{"formula": "monoclinic ZrO2", "sg": "P21/c", "case": "S on O's site, charge +3, spin 1/2, on the O site with 3 Zr at a mean 2.09 Å, about C1 symmetry, nucleus: O with 1 S at 1.64 Å and 3 Zr at 2.25 to 2.38 Å, 1.64 Å from the atom with the most spin", "xc": "r2SCAN on HSE06 geometries", "remark": "this charge is never the stable one", "eQV_zz/h at the ¹⁷O nucleus [MHz]": -8.01, "spin density integrated over the atom's Voronoi cell [electrons]": 0.105}
{"formula": "beta-Ga2O3", "sg": "C2/m", "case": "C on O's site next to Fe on Ga's site, charge +3, spin 2, on the Ga site with 6 O at a mean 2.00 Å and the O site with 3 Ga at a mean 1.87 Å, about Cs symmetry, nucleus: O with 3 Ga at 1.93 to 2.03 Å and 1 Fe at 1.97 Å, 1.97 Å from the atom with the most spin, mean of 2 alike", "xc": "r2SCAN on HSE06 geometries", "remark": "the sign means little, as η is near 1", "eQV_zz/h at the ¹⁷O nucleus [MHz]": -1.51}
{"formula": "HfSiO4", "sg": "I41/amd", "case": "N on O's site next to P on Si's site, charge -1, spin 1/2, about C1 symmetry, nucleus: O with 1 Si at 1.61 Å and 2 Hf at 2.18 to 2.19 Å, 2.19 Å from the atom with the most spin, the lower in isotropic coupling's size of 2 such", "xc": "r2SCAN on HSE06 geometries", "remark": "this charge is never the stable one; the sign means little, as η is near 1", "eQV_zz/h at the ¹⁷O nucleus [MHz]": -2.57}
{"formula": "HfZrO4", "sg": "No. 7", "case": "defect pair of Ga substituting for Hf and Ga substituting for Hf, polar orthorhombic phase, Hf and Zr in alternate (001) planes, charge -1, spin 1/2, about C1 symmetry, nucleus: O with 2 Hf at 2.04 to 2.14 Å and 1 Zr at 2.15 Å, 4.92 Å from the atom with the most spin", "xc": "r2SCAN on HSE06 geometries", "remark": "this charge is never the stable one", "eQV_zz/h at the ¹⁷O nucleus [MHz]": 1.13, "spin density integrated over the atom's Voronoi cell [electrons]": 0.025}
{"formula": "rutile TiO2", "sg": "P42/mnm", "case": "Os on Ti's site, charge +1, spin 3/2, about D2h symmetry, nucleus: O with 1 Os at 1.96 Å and 2 Ti at 1.99 to 2.00 Å, 1.96 Å from the atom with the most spin, mean of 2 alike", "xc": "r2SCAN on HSE06 geometries", "eQV_zz/h at the ¹⁷O nucleus [MHz]": -3.77, "spin density integrated over the atom's Voronoi cell [electrons]": 0.104}
{"formula": "alpha-Al2O3", "case": "defect pair of F substituting for O and F substituting for O, charge -1, spin 1/2, about C1 symmetry, nucleus: O with 4 Al at 1.80 to 2.06 Å, 2.97 Å from the atom with the most spin", "xc": "PBEsol on HSE06 geometries", "remark": "this charge is never the stable one; the sign means little, as η is near 1", "eQV_zz/h at the ¹⁷O nucleus [MHz]": 2.18}
{"formula": "A-La2O3", "case": "defect pair of Si substituting for La and the O self-interstitial, charge 0, spin 1/2, about C1 symmetry, nucleus: O with 1 O at 2.20 Å and 5 La at 2.49 to 2.84 Å, with the most spin", "xc": "r2SCAN on HSE06 geometries", "remark": "this charge is never the stable one", "eQV_zz/h at the ¹⁷O nucleus [MHz]": -8.09, "spin density integrated over the atom's Voronoi cell [electrons]": 0.520}
{"formula": "α-quartz GeO2", "sg": "No. 152", "case": "defect pair of Y substituting for Ge and an O vacancy defect, charge 0, spin 1/2, about C1 symmetry, nucleus: O with 2 Ge at 1.77 to 1.78 Å and 1 Y at 2.90 Å, 1.78 Å from the atom with the most spin", "xc": "r2SCAN on HSE06 geometries", "remark": "this charge is never the stable one", "eQV_zz/h at the ¹⁷O nucleus [MHz]": -6.07, "spin density integrated over the atom's Voronoi cell [electrons]": 0.099}
{"formula": "baddeleyite-type HfO2", "case": "Os substituting for Hf, charge -1, spin 1/2, about C1 symmetry, nucleus: O with 3 Hf at 2.07 to 2.12 Å, 2.69 Å from the atom with the most spin", "xc": "r2SCAN on HSE06 geometries", "eQV_zz/h at the ¹⁷O nucleus [MHz]": 1.31, "spin density integrated over the atom's Voronoi cell [electrons]": 0.054}
{"formula": "quartz (SiO2)", "sg": "No. 154", "case": "Ag substituting for Si, charge +1, spin 1, about C1 symmetry, nucleus: O with 2 Si at 1.60 to 1.62 Å, 5.35 Å from the atom with the most spin", "xc": "r2SCAN on HSE06 geometries", "remark": "a lower, rearranged state exists; may be spin-contaminated", "eQV_zz/h at the ¹⁷O nucleus [MHz]": -4.84, "spin density integrated over the atom's Voronoi cell [electrons]": 0.063}
{"formula": "B4 ZnO", "case": "Pd substituting for Zn, charge +1, spin 3/2, about C3v symmetry, nucleus: O with 4 Zn at 1.95 to 1.98 Å, 4.99 Å from the atom with the most spin, mean of 6 alike", "xc": "r2SCAN on HSE06 geometries", "eQV_zz/h at the ¹⁷O nucleus [MHz]": -0.31, "spin density integrated over the atom's Voronoi cell [electrons]": 0.011}
{"formula": "rutile SnO2", "sg": "No. 136", "case": "Cr substituting for Sn, charge -1, spin 3/2, about D2h symmetry, nucleus: O with 1 Cr at 2.02 Å and 2 Sn at 2.03 to 2.04 Å, 2.02 Å from the atom with the most spin, mean of 4 alike", "xc": "r2SCAN on HSE06 geometries", "eQV_zz/h at the ¹⁷O nucleus [MHz]": 6.04, "spin density integrated over the atom's Voronoi cell [electrons]": 0.020}
{"formula": "C-type Y2O3", "case": "defect pair of N substituting for O and N substituting for O, charge -1, spin 1/2, about C2 symmetry, nucleus: O with 4 Y at 2.28 to 2.32 Å, 4.59 Å from the atom with the most spin, mean of 2 alike", "xc": "r2SCAN on HSE06 geometries", "remark": "this charge is never the stable one", "eQV_zz/h at the ¹⁷O nucleus [MHz]": -0.78, "spin density integrated over the atom's Voronoi cell [electrons]": 0.011}
{"formula": "bixbyite In2O3", "sg": "No. 206", "case": "defect pair of C substituting for O and Ti substituting for In, charge +2, spin 1/2, on the In site with 6 O at a mean 2.19 Å, about C1 symmetry, nucleus: O with 4 In at 2.11 to 2.25 Å, 3.45 Å from the atom with the most spin", "xc": "r2SCAN on HSE06 geometries", "eQV_zz/h at the ¹⁷O nucleus [MHz]": 1.72, "spin density integrated over the atom's Voronoi cell [electrons]": 0.025}
{"formula": "MgO", "sg": "Fm-3m", "case": "Cr on Mg's site, charge +2, spin 1, about C2h symmetry, nucleus: O with 6 Mg at 2.09 to 2.12 Å, 3.62 Å from the atom with the most spin, mean of 4 alike", "xc": "r2SCAN on HSE06 geometries", "eQV_zz/h at the ¹⁷O nucleus [MHz]": -0.14, "spin density integrated over the atom's Voronoi cell [electrons]": -0.002}
{"formula": "ZrSiO4", "sg": "I41/amd", "case": "interstitial H, charge 0, spin 1/2, about C1 symmetry, nucleus: O with 1 Si at 1.61 Å and 2 Zr at 2.16 to 2.19 Å, 2.16 Å from the atom with the most spin", "xc": "DD-PBE0 on HSE06 geometries", "remark": "this charge is never the stable one; the sign means little, as η is near 1", "eQV_zz/h at the ¹⁷O nucleus [MHz]": -2.81}